Simulation summary

At the DFT (r2SCAN) level, Os on Mo's site in MoC (P-6m2) (rich limits set by the pure elements or spontaneous vacancies, ignoring other compounds) (remark: not checked against measurements) shows an Os impurity formation energy in the Mo-rich limit, referenced to bulk Os of 0.82 eV and an Os impurity formation energy in the C-rich limit, referenced to bulk Os of 0.39 eV.